Computed values

Task: estimate the r2SCAN+U result for Cs2F7InV2 (I4/mmm).
Answer: occupation n_3d per V atom 3.4, DOS-weighted average of E − E_VBM over occupied V 3d states -0.72 eV, occupation n_2p per F atom 5.7 and DOS-weighted average of E − E_VBM over occupied F 2p states -5.69 eV